Within one-shot HSE06 on r2SCAN+rVV10 orbitals and geometries, a free-standing (001) slab of tetragonal (P42/nmc) HfO2 with 8 cation layers (indexed in a 3.6 × 3.6 × 5.2 Å basis, double-sided H2O adsorption, 2 per side per 25 Å² cell) (remark: not checked against measurements; it may have no barrier to the lower form; sensitive to the arrangement of H; only metastable; the k-mesh can miss a band edge) is found to have a bulk-referenced electron affinity (average of the two surfaces) of 1.12 eV.

a free-standing (100) film of 8 cation layers cut from monoclinic (P21/c) ZrO2 (bare) was studied in HSE06 on r2SCAN+rVV10 geometries (remark: not checked against measurements; the k-mesh can miss a band edge), where its bulk-referenced electron affinity (average of the two surfaces) equals 3.28 eV.

Within r2SCAN+rVV10, a substrate-free Hf0.5Zr0.5O2 film 8 cation layers thick, cut parallel to the (011) plane of the antipolar Pbca crystal (hkl relative to a 10.0 Å × 5.2 Å × 5.1 Å cell, alternating Hf and Zr cation planes, unpassivated) (remark: not checked against measurements; the k-mesh can miss a band edge) is found to have an E_vac − E_CBM(bulk) at the surface with the higher vacuum level of 2.47 eV and an electron affinity from the bulk CBM at the surface with the lower vacuum level of 2.42 eV.